First-principles data

G₀W₀@r2SCAN predicts that Al4GaAg3 in R-3m (start: r²SCAN) has a G0W0 electron lifetime at 2 eV of 14.6 fs, an electron IMFP at 2 eV (G0W0) of 16.1 nm, a τ_h at 2 eV (G₀W₀) of 10.4 fs, a G0W0 hole inelastic mean free path at 2 eV of 9.3 nm and an electron IMFP at 5 eV (G0W0) of 3.4 nm.

G₀W₀@r2SCAN predicts that AlCu3Ti in Cmcm has a G0W0 electron lifetime at 2 eV of 3.0 fs, an electron IMFP at 2 eV (G0W0) of 1.2 nm, an electron IMFP at 5 eV (G0W0) of 0.6 nm, a τ_h at 2 eV (G₀W₀) of 8.3 fs and a G0W0 hole inelastic mean free path at 2 eV of 2.8 nm.

G₀W₀@r2SCAN predicts that C15 TaV2 in Fd-3m has a G0W0 electron lifetime at 2 eV of 9.3 fs, an electron IMFP at 2 eV (G0W0) of 1.8 nm, an electron IMFP at 5 eV (G0W0) of 0.4 nm, a τ_h at 2 eV (G₀W₀) of 2.4 fs and a G0W0 hole inelastic mean free path at 2 eV of 0.6 nm.

G₀W₀@r2SCAN gives Sn2NaAs2 in R-3m a G0W0 electron lifetime at 2 eV of 11.9 fs, an electron IMFP at 2 eV (G0W0) of 6.0 nm, an electron IMFP at 5 eV (G0W0) of 1.6 nm, a τ_h at 2 eV (G₀W₀) of 3.2 fs and a G0W0 hole inelastic mean free path at 2 eV of 1.6 nm.

G₀W₀@r2SCAN predicts that PtMo2 in Cmcm (start: r²SCAN) has a G0W0 electron lifetime at 2 eV of 7.7 fs, an electron IMFP at 2 eV (G0W0) of 2.5 nm, a τ_h at 2 eV (G₀W₀) of 4.5 fs, a G0W0 hole inelastic mean free path at 2 eV of 1.3 nm and an electron IMFP at 5 eV (G0W0) of 1.1 nm.

G₀W₀@r2SCAN predicts that Al2GaC in P63/mmc has a G0W0 electron lifetime at 2 eV of 17.6 fs, an electron IMFP at 2 eV (G0W0) of 19.0 nm, an electron IMFP at 5 eV (G0W0) of 3.2 nm, a τ_h at 2 eV (G₀W₀) of 7.9 fs and a G0W0 hole inelastic mean free path at 2 eV of 6.2 nm.

G₀W₀@r2SCAN predicts that C15 ZrV2 in Fd-3m (start: r²SCAN) has a G0W0 electron lifetime at 2 eV of 6.0 fs, an electron IMFP at 2 eV (G0W0) of 1.2 nm, a τ_h at 2 eV (G₀W₀) of 1.9 fs, a G0W0 hole inelastic mean free path at 2 eV of 0.5 nm and an electron IMFP at 5 eV (G0W0) of 0.4 nm.

G₀W₀@r2SCAN gives Al3Ge in Pmma (start: r²SCAN) a G0W0 electron lifetime at 2 eV of 13.3 fs, an electron IMFP at 2 eV (G0W0) of 9.8 nm, a τ_h at 2 eV (G₀W₀) of 10.9 fs, a G0W0 hole inelastic mean free path at 2 eV of 8.5 nm and an electron IMFP at 5 eV (G0W0) of 2.2 nm.

G₀W₀@r2SCAN gives PtTe2 in P-3m1 a G0W0 electron lifetime at 2 eV of 5.2 fs, an electron IMFP at 2 eV (G0W0) of 3.7 nm, an electron IMFP at 5 eV (G0W0) of 2.2 nm, a τ_h at 2 eV (G₀W₀) of 10.7 fs and a G0W0 hole inelastic mean free path at 2 eV of 7.5 nm.

G₀W₀@r2SCAN gives HfTe3 in P21/m (start: r²SCAN) a G0W0 electron lifetime at 2 eV of 16.3 fs, an electron IMFP at 2 eV (G0W0) of 6.1 nm, a τ_h at 2 eV (G₀W₀) of 7.3 fs, a G0W0 hole inelastic mean free path at 2 eV of 2.7 nm and an electron IMFP at 5 eV (G0W0) of 1.1 nm.

G₀W₀@r2SCAN gives Heusler Zn2AuCu in Fm-3m a G0W0 electron lifetime at 2 eV of 26.8 fs, an electron IMFP at 2 eV (G0W0) of 31.9 nm, an electron IMFP at 5 eV (G0W0) of 5.9 nm, a τ_h at 2 eV (G₀W₀) of 16.4 fs and a G0W0 hole inelastic mean free path at 2 eV of 11.7 nm.

G₀W₀@r2SCAN predicts that Hg2Sn in P-3m1 has a G0W0 electron lifetime at 2 eV of 10.7 fs, an electron IMFP at 2 eV (G0W0) of 15.7 nm, an electron IMFP at 5 eV (G0W0) of 3.5 nm, a τ_h at 2 eV (G₀W₀) of 9.5 fs and a G0W0 hole inelastic mean free path at 2 eV of 10.2 nm.

G₀W₀@r2SCAN gives SnAu3 in Pmmn (start: r²SCAN) a G0W0 electron lifetime at 2 eV of 17.1 fs, an electron IMFP at 2 eV (G0W0) of 16.2 nm, a τ_h at 2 eV (G₀W₀) of 18.5 fs, a G0W0 hole inelastic mean free path at 2 eV of 15.6 nm and an electron IMFP at 5 eV (G0W0) of 3.3 nm.

G₀W₀@r2SCAN predicts that Pt2Au4Zn in I4/mmm has a G0W0 electron lifetime at 2 eV of 12.7 fs, an electron IMFP at 2 eV (G0W0) of 15.8 nm, an electron IMFP at 5 eV (G0W0) of 3.2 nm, a τ_h at 2 eV (G₀W₀) of 8.5 fs and a G0W0 hole inelastic mean free path at 2 eV of 2.4 nm.

G₀W₀@r2SCAN predicts that ZrTi2 in P6/mmm has a G0W0 electron lifetime at 2 eV of 3.3 fs, an electron IMFP at 2 eV (G0W0) of 0.9 nm, an electron IMFP at 5 eV (G0W0) of 0.3 nm, a τ_h at 2 eV (G₀W₀) of 2.8 fs and a G0W0 hole inelastic mean free path at 2 eV of 0.8 nm.

G₀W₀@r2SCAN gives Ga2ZnHf in P4/mmm (start: r²SCAN) a G0W0 electron lifetime at 2 eV of 15.2 fs, an electron IMFP at 2 eV (G0W0) of 10.0 nm, a τ_h at 2 eV (G₀W₀) of 17.7 fs, a G0W0 hole inelastic mean free path at 2 eV of 12.2 nm and an electron IMFP at 5 eV (G0W0) of 1.8 nm.

G₀W₀@r2SCAN gives In3AsS2 in Immm a G0W0 electron lifetime at 2 eV of 7.7 fs, an electron IMFP at 2 eV (G0W0) of 5.7 nm, an electron IMFP at 5 eV (G0W0) of 1.8 nm, a τ_h at 2 eV (G₀W₀) of 14.7 fs and a G0W0 hole inelastic mean free path at 2 eV of 6.7 nm.

G₀W₀@r2SCAN gives MnP-type NiSi in Pnma a G0W0 electron lifetime at 2 eV of 9.7 fs, an electron IMFP at 2 eV (G0W0) of 7.2 nm, an electron IMFP at 5 eV (G0W0) of 2.2 nm, a τ_h at 2 eV (G₀W₀) of 11.6 fs and a G0W0 hole inelastic mean free path at 2 eV of 1.8 nm.

G₀W₀@r2SCAN gives W3Ta in P4/mmm (start: r²SCAN) a G0W0 electron lifetime at 2 eV of 17.7 fs, an electron IMFP at 2 eV (G0W0) of 13.0 nm, a τ_h at 2 eV (G₀W₀) of 10.0 fs, a G0W0 hole inelastic mean free path at 2 eV of 4.5 nm and an electron IMFP at 5 eV (G0W0) of 1.4 nm.

G₀W₀@r2SCAN predicts that ZnCd3Au4 in P-3m1 has a G0W0 electron lifetime at 2 eV of 16.3 fs, an electron IMFP at 2 eV (G0W0) of 16.7 nm, an electron IMFP at 5 eV (G0W0) of 3.8 nm, a τ_h at 2 eV (G₀W₀) of 10.4 fs and a G0W0 hole inelastic mean free path at 2 eV of 10.1 nm.

G₀W₀@r2SCAN gives TaLuC2 in R-3m a G0W0 electron lifetime at 2 eV of 14.7 fs, an electron IMFP at 2 eV (G0W0) of 8.8 nm, an electron IMFP at 5 eV (G0W0) of 2.3 nm, a τ_h at 2 eV (G₀W₀) of 10.5 fs and a G0W0 hole inelastic mean free path at 2 eV of 4.8 nm.

G₀W₀@r2SCAN predicts that Ni4GeSi7 in P-43m has a G0W0 electron lifetime at 2 eV of 11.1 fs, an electron IMFP at 2 eV (G0W0) of 7.3 nm, an electron IMFP at 5 eV (G0W0) of 3.5 nm, a τ_h at 2 eV (G₀W₀) of 14.2 fs and a G0W0 hole inelastic mean free path at 2 eV of 8.6 nm.

G₀W₀@r2SCAN gives TiW in Fd-3m a G0W0 electron lifetime at 2 eV of 5.2 fs, an electron IMFP at 2 eV (G0W0) of 3.1 nm, an electron IMFP at 5 eV (G0W0) of 0.6 nm, a τ_h at 2 eV (G₀W₀) of 3.5 fs and a G0W0 hole inelastic mean free path at 2 eV of 0.9 nm.

G₀W₀@r2SCAN predicts that Sc2NS in P63/mmc has a G0W0 electron lifetime at 2 eV of 3.9 fs, an electron IMFP at 2 eV (G0W0) of 1.4 nm and an electron IMFP at 5 eV (G0W0) of 0.3 nm.

G₀W₀@r2SCAN predicts that SnAg2Cu2 in P21/m has a G0W0 electron lifetime at 2 eV of 18.6 fs, an electron IMFP at 2 eV (G0W0) of 14.2 nm, an electron IMFP at 5 eV (G0W0) of 3.8 nm, a τ_h at 2 eV (G₀W₀) of 21.0 fs and a G0W0 hole inelastic mean free path at 2 eV of 7.3 nm.

G₀W₀@r2SCAN predicts that Sb5Te4 in P-3m1 (start: r²SCAN) has a G0W0 electron lifetime at 2 eV of 6.7 fs, an electron IMFP at 2 eV (G0W0) of 4.5 nm, a τ_h at 2 eV (G₀W₀) of 12.7 fs, a G0W0 hole inelastic mean free path at 2 eV of 8.5 nm and an electron IMFP at 5 eV (G0W0) of 2.1 nm.

G₀W₀@r2SCAN gives Bi3Pb5 in Cmmm (start: r²SCAN) a G0W0 electron lifetime at 2 eV of 8.4 fs, an electron IMFP at 2 eV (G0W0) of 7.9 nm, a τ_h at 2 eV (G₀W₀) of 10.5 fs, a G0W0 hole inelastic mean free path at 2 eV of 10.1 nm and an electron IMFP at 5 eV (G0W0) of 1.4 nm.

G₀W₀@r2SCAN gives ScTaC2 in R-3m a G0W0 electron lifetime at 2 eV of 16.5 fs, an electron IMFP at 2 eV (G0W0) of 10.8 nm, an electron IMFP at 5 eV (G0W0) of 1.5 nm, a τ_h at 2 eV (G₀W₀) of 9.2 fs and a G0W0 hole inelastic mean free path at 2 eV of 4.7 nm.

G₀W₀@r2SCAN gives tetragonal GeP a G0W0 electron lifetime at 2 eV of 19.7 fs, an electron IMFP at 2 eV (G0W0) of 16.7 nm, an electron IMFP at 5 eV (G0W0) of 3.6 nm, a τ_h at 2 eV (G₀W₀) of 14.7 fs and a G0W0 hole inelastic mean free path at 2 eV of 13.6 nm.

G₀W₀@r2SCAN gives Mg2SbN in P63/mmc a G0W0 electron lifetime at 2 eV of 11.0 fs, an electron IMFP at 2 eV (G0W0) of 16.9 nm, an electron IMFP at 5 eV (G0W0) of 3.0 nm, a τ_h at 2 eV (G₀W₀) of 15.8 fs and a G0W0 hole inelastic mean free path at 2 eV of 8.9 nm.